| Crystal | Symmetry | System | experiment | Method | Remark | Result |
|---|---|---|---|---|---|---|
| tetragonal HfSiO4 (hafnium(IV) silicate) | I41/amd | Ta_Si center | - | DD-RSH-CAM | spin-orbit coupling matters here, and is left out; less sure for a partly filled d or f shell; an unsure finite-size correction; the carriers may be the host's own; a charge may not be stable; this method missed its lab check | transition level above valence band (-4/-5) 8.25 eV; transition level below conduction band (-4/-5) 0.65 eV |
| tausonite (SrTiO3) | - | K-on-Ti substitution | - | HSE06 | the host's gap is unsure | transition level above valence band (-1/-3) 1.38 eV; transition level below conduction band (-1/-3) 1.95 eV |
| monoclinic zirconium(IV) oxide | P21/c | Pd_Zr center, net spin moment: 1 μB for charge -1, 0 μB for charge -2, metastable defect configuration for charge -2 | - | DD-r2SCAN | a lower electronic state was found | transition level above valence band (-1/-2) 3.61 eV; transition level below conduction band (-1/-2) 2.40 eV |
| 4H-carborundum | P63mc | V_Si–F_i, at the h site of Si, total magnetic moment 1 μ_B for q = 0 and 2 μ_B for q = -1 | - | HISS | the spin is unsure; may be a broken-symmetry spin state; this method missed its lab check | transition level above valence band (0/-1) 2.34 eV; transition level below conduction band (0/-1) 1.34 eV |
| wurtzite aluminium nitride | P63mc | Be_Al–Zr_Al, most stable configuration of each charge state | - | HSE06 | its two charges lie on unlike sites or axes; not checked against measurements | transition level above valence band (+1/0) 0.44 eV; pressure coefficient of the transition level's height above the valence band (+1/0) -20 meV/GPa; pressure coefficient of the transition level's depth below the conduction band (+1/0) 64 meV/GPa |
| diamond cubic elemental silicon | Fd-3m | N_Si–Sn_Si, total magnetic moment 0 μB for q = +1 and 1 μB for q = 0 | - | r2SCAN | this method missed its lab check | transition level above valence band (+1/0) 0.43 eV; transition level below conduction band (+1/0) 0.35 eV |
| nickel interstitial in amorphous Zr2Al2O7 | - | mean of per-cell minimum-energy sites | - | DD-PBE0 on r2SCAN geometries | not checked against measurements; a learned potential made the glass | transition level above valence band (+3/+2) 1.17 eV; transition level above valence band (+2/+1) 3.76 eV |
| low quartz (silicon(IV) oxide) | - | C_Si–Sn_Si, most stable configuration of each charge state | - | HSE06 | its two charges lie on unlike sites or axes; not checked against measurements | transition level above valence band (+1/0) 0.96 eV; pressure coefficient of the transition level's height above the valence band (+1/0) -110 meV/GPa; pressure coefficient of the transition level's depth below the conduction band (+1/0) 215 meV/GPa |
| S on As's site in free-standing monolayer arsenene (buckled honeycomb) | - | - | - | r2SCAN+rVV10+SOC | such values missed their lab check | transition level above valence band (+1/0) 0.50 eV; transition level below conduction band (+1/0) 1.29 eV; transition level relative to the vacuum level (+1/0) -5.04 eV; transition level above valence band (0/-1) 1.54 eV; transition level below conduction band (0/-1) 0.26 eV; transition level relative to the vacuum level (0/-1) -4.01 eV |
| zinc blende gallium monophosphide | - | Bi_P center | GaP (F-43m): defect level above the valence band = 0.05 eV (for Bi, isoelectronic donor, Bi on P site) | HSE06 | spin-orbit coupling matters here, and is left out | transition level above valence band (+1/0) 0.14 eV; transition level below conduction band (+1/0) 2.12 eV |
| baddeleyite-type hafnium(IV) oxide | - | V_O–H_i, at the O site with 3 Hf neighbors (average distance 2.08 Å), spin moment 1 μB in the +2 charge state and 0 μB in the +1 charge state, with the +2 charge state in a metastable structure | - | HSE06 | one charge is never the lowest (negative U); the pair isn't bound at some charges; the host itself traps this carrier about as well | transition level above valence band (+2/+1) 0.07 eV; transition level below conduction band (+2/+1) 5.65 eV |
| ordered Hf0.5Zr0.5O2 | Pc | La_Hf–W_Hf, ordered alloy, lowest-energy configuration for each charge state | - | r2SCAN | not checked against measurements | transition level above valence band (+1/0) 2.63 eV; pressure coefficient of the transition level's height above the valence band (+1/0) 3 meV/GPa; pressure coefficient of the transition level's depth below the conduction band (+1/0) 10 meV/GPa |